Calculated properties

GGA-PBEsol run on iridium (space group Fm-3m), Si solute substituting for Ir at the 60° dislocation with Burgers vector 1/2⟨110⟩, Burgers vector b = 1/2⟨110⟩, ξ = ⟨110⟩, glide on (111), linear defect density of 1 per 8.1 Å finished: core-centre distance of the minimum-energy site = 3.6 Å